1. KLaZr2O6 [P4/mmm], on the lattice of KLaTi2O6: r²SCAN (remark: without LO-TO splitting) ω_max(Γ) 1026 1/cm